Computed values

Bi3Ir3O11 in Pn-3 by DFT-r2SCAN → Bi-6s N(E_F) per eV per Bi atom 0.008, Bi-6p N(E_F) per eV per Bi atom 0.041, Ir-5d N(E_F) per eV per Ir atom 0.64, O-2p N(E_F) per eV per O atom 0.12
CdZn2Cl6 in C2/c by r2SCAN+rVV10 → n(Cd 4d) per atom summed over filled states 10, occupied Cd 4d band centre relative to the VBM -6.61 eV, n(Zn 3d) per atom summed over filled states 10, occupied Zn 3d band centre relative to the VBM -4.91 eV, n(Cl 3p) per atom summed over filled states 5.6, occupied Cl 3p band centre relative to the VBM -1.51 eV
Rh5GaB2 in Immm by DFT-r2SCAN → mean atoms-in-molecules (AIM) basin volume for Rh 14.5 Å3, mean atoms-in-molecules (AIM) basin volume for Ga 12.4 Å3, mean atoms-in-molecules (AIM) basin volume for B 6.3 Å3
La6Mg5Ga in Cmmm by DFT-r2SCAN → Im ε_inter at ħω = 3 eV 10, Im ε_inter at ħω = 5 eV 5.0
Y3Ni2In4 in P-6 by DFT-r2SCAN → n(In 5p) per atom summed over filled states 2.3, barycentre of the filled part of the In 5p band referenced to the Fermi energy -2.58 eV
LiNp2VO8 in Cmmm by DFT-r2SCAN → volume per atom 12 A^3/atom
Zr4PtGa in I422 by DFT-r2SCAN → minimum platinum–gallium bond distance d_min 2.71 Å, minimum zirconium–platinum bond distance d_min 2.87 Å
Ag5PSe6 in C2/m by DFT-r2SCAN → minimum phosphorus–selenium bond distance d_min 2.54 Å, minimum silver–selenium bond distance d_min 2.61 Å
Rb3SnSb3 in Cm by r2SCAN+rVV10 → volume per atom 40 A^3/atom
Tl4AgZn3F12 in Im-3m by DFT-r2SCAN → computed band gap E_g 0.3 eV
Pd15AgSn4 in P4/mmm by DFT-r2SCAN → Im ε_inter at ħω = 0.5 eV 84, Im ε_inter at ħω = 0.75 eV 54, Im ε_inter at ħω = 1 eV 55, Im ε_inter at ħω = 1.25 eV 49, Im ε_inter at ħω = 1.5 eV 36, Im ε_inter at ħω = 2 eV 27
Y2ZnS4 in Pnma by DFT-r2SCAN → mean net atomic charge of Y from Bader analysis 2.07 e, mean net atomic charge of Zn from Bader analysis 0.95 e, mean net atomic charge of S from Bader analysis -1.28 e